First-principles data

## SnCa6O8 [Fm-3m], under an applied pressure of 1.5 GPa
r²SCAN results
remark: without LO-TO splitting
highest optical phonon frequency at Γ: 545 cm⁻¹

## Hf3Se4Te2 [C2/m], (100) plane strained biaxially by -4.5%, remaining dimensions unchanged
rVV10 results
electronic DOS in a window of about ±0.2 eV centered on the Fermi energy: 0.203 states/eV per atom
strain energy: 34.82 meV atom⁻¹
average in-plane stress (tensile positive): -4.924 GPa